At the HSE06 level, KPbDyBr6 (P-31c, trigonal) (remark: 4f levels left out) shows a calculated band gap with spin-orbit coupling of 4.16 eV and a calculated least direct gap with spin-orbit coupling of 4.21 eV. According to HSE06, TlTm(SO4)2 (C2/m, monoclinic) (remark: 4f levels left out) has a calculated band gap with spin-orbit coupling of 6.41 eV and a calculated least direct gap with spin-orbit coupling of 6.52 eV. According to r2SCAN+rVV10, CsIrHBr6 (P1, triclinic) has a calculated band gap with spin-orbit coupling of 0.30 eV. According to r2SCAN+rVV10, K3PmBi2Se6 (C2/m, monoclinic) (remark: 4f levels left out) has a calculated band gap with spin-orbit coupling of 1.69 eV and a calculated least direct gap with spin-orbit coupling of 1.78 eV. According to GW (G0W0 from r2SCAN), AlMo4S8 (F-43m) has a calculated band gap with spin-orbit coupling of 0.72 eV. According to r2SCAN+rVV10, CeHoH2I4 (P-6m2, hexagonal) (remark: 4f levels left out) has a calculated band gap with spin-orbit coupling of 0.71 eV.